DFT results

Formula; Space group; Case; Method; Remark; Result
YGeBi; Cmcm; neutral point defect V_{Bi}, 30-atom supercell; r2SCAN meta-GGA; doubtful; average DOS within approximately ±0.4 eV of the Fermi level 0.327 states/eV per atom
Hf2ZrSnSe8; P3m1; point defect Al_{Sn}, substitution level 1/4; r2SCAN+D3(BJ); doubtful: the moment doesn't fit the electron count, so bands are partly filled on this k-mesh; "net spin magnetization integrated over the cell 0.764 μB; maximum spin magnetic moment on a single atom 0.089 μB"
Pd2Au3Sn2; C2/m; -; DFT (PBEsol); -; closest atom–atom distance 2.695 Å
SrTiIr; P4/nmm; -; HSE06 hybrid DFT; -; average DOS within approximately ±0.4 eV of the Fermi level 0.713 states/eV per atom
Rb2ThCl2I4; C2/m; neutral I-on-Cl antisite, 36-atom cell, from the pure elements; HSE06 hybrid DFT; -; defect formation enthalpy ΔHf 1.11 eV
Au2Cu3; -; (001) surface slab, ≈15 Å thick, Au → Pd substitution at the outermost Au sites; HSE06 hybrid DFT; -; E_vac − EF 4.47 eV
AgCdPS4; C2; -; r2SCAN meta-GGA; -; effective mass of electrons 0.29 m_0
Ru3Al2B2; Cmmm; point defect Ga_{Al}, substitution level 1/10; DFT (PBEsol); -; substitutional energy 0.79 eV